According to LDA, rhombohedral BiGaO₃ (No. 148) has a lowest optical phonon frequency at Γ (imaginary shown as negative) of 103.1 1/cm. According to r2SCAN, orthorhombic Ti₃Ru (No. 71) has a lowest optical phonon frequency at Γ (imaginary shown as negative) of 173.6 1/cm. According to PBEsol, monoclinic ZnHgBi₂As₂ (No. 6) has a lowest optical phonon frequency at Γ (imaginary shown as negative) of 23.98 1/cm. According to PBEsol, orthorhombic TaIrNi (No. 44) has a lowest optical phonon frequency at Γ (imaginary shown as negative) of 117.4 1/cm. According to PBEsol, cubic La₂Au (No. 225) has a lowest optical phonon frequency at Γ (imaginary shown as negative) of 64.78 1/cm. At the r2SCAN level, rhombohedral Fe₃Ag₃O₄ (No. 166) (in the Ag₃Au₃O₄ lattice) shows a lowest optical phonon frequency at Γ (imaginary shown as negative) of 41.82 1/cm. At the PET-OMat-S (machine-learned potential) level, Ba2Zn3 (P-3m1) shows a lowest optical phonon frequency at Γ (imaginary shown as negative) of 29.94 1/cm. According to SevenNet-l3i5 (machine-learned potential), hexagonal CaZnSn (No. 186) (P = 0.5 GPa) has a lowest optical phonon frequency at Γ (imaginary shown as negative) of 76.89 1/cm. According to PBEsol, monoclinic Cs₂KCo₃Se₆ (No. 12) (+1.2% (100) biaxial strain) has a lowest optical phonon frequency at Γ (imaginary shown as negative) of 44.58 1/cm. According to SOGGA, AgRhS2 (R-3m) has a lowest optical phonon frequency at Γ (imaginary shown as negative) of 67.45 1/cm. According to r2SCAN+D3(BJ), monoclinic In₂TeSe (No. 8) (remark: doubtful: it relaxed to a cell whose proportions differ from the given one's by over 8%) has a lowest optical phonon frequency at Γ (imaginary shown as negative) of 59.00 1/cm. According to PBEsol, tetragonal Al₃P₂As (No. 119) has a lowest optical phonon frequency at Γ (imaginary shown as negative) of 101.4 1/cm, an average lattice thermal conductivity at 300 K of 42.67 W/(m K), a basal-plane (⊥ c) lattice thermal conductivity at T = 300 K of 48.21 W/(m K), an average lattice thermal conductivity of the isotopically pure crystal at 300 K of 42.67 W/(m K), a mean electronic dielectric constant ε_∞ of 8.714 and a direction-averaged n(0) of 2.952. According to rVV10, Te4Sb3AsCl4 (Cm) (-3% biaxial strain in the (001) plane, other dimensions held) has a lowest optical phonon frequency at Γ (imaginary shown as negative) of 37.60 1/cm. At the r2SCAN+D3(BJ) level, C6H4ClNO2 (P1) (at 1 GPa) shows a lowest optical phonon frequency at Γ (imaginary shown as negative) of 77.78 1/cm. At the r2SCAN level, tetragonal WPd₃ (No. 139) (uniaxially strained by +1% along [110]) shows a lowest optical phonon frequency at Γ (imaginary shown as negative) of 112.6 1/cm. At the PET-OMat-S (machine-learned potential) level, Sr2HfO4 (Pbam) (+3% biaxial strain in the (001) plane, other dimensions held) shows a lowest optical phonon frequency at Γ (imaginary shown as negative) of 32.74 1/cm. According to r2SCAN, tetragonal Cs₂AuI (No. 123) has a lowest optical phonon frequency at Γ (imaginary shown as negative) of 36.35 1/cm. According to PBEsol, rhombohedral Ti₂Se₃ (No. 167) has a lowest optical phonon frequency at Γ (imaginary shown as negative) of 85.72 1/cm. At the r2SCAN level, monoclinic ZrSe₂ (zirconium(IV) selenide) (No. 11) shows a lowest optical phonon frequency at Γ (imaginary shown as negative) of 89.45 1/cm, an average lattice thermal conductivity at 300 K of 5.320 W/(m K) and an average lattice thermal conductivity of the isotopically pure crystal at 300 K of 5.432 W/(m K). According to PBEsol, SrTi2Ir3 (P4/mmm) (on the lattice of LaTi2Ir3) has a lowest optical phonon frequency at Γ (imaginary shown as negative) of 64.80 1/cm. According to rVV10, monoclinic CaO₄ (No. 10) has a lowest optical phonon frequency at Γ (imaginary shown as negative) of 74.28 1/cm. According to PBEsol, tetragonal SrAgSi₃ (No. 107) (+1.2% (110) biaxial strain) has a lowest optical phonon frequency at Γ (imaginary shown as negative) of 96.92 1/cm. At the PBEsol level, rhombohedral YAuO₂ (No. 166) shows a lowest optical phonon frequency at Γ (imaginary shown as negative) of 95.07 1/cm, a mean electronic dielectric constant ε_∞ of 5.738, a direction-averaged n(0) of 2.395 and a signed birefringence (n_ε − n_ω) of -0.146. At the PET-OMat-S (machine-learned potential) level, La2CoGe (R3m) (on the lattice of La2CoSi) shows a lowest optical phonon frequency at Γ (imaginary shown as negative) of 43.85 1/cm.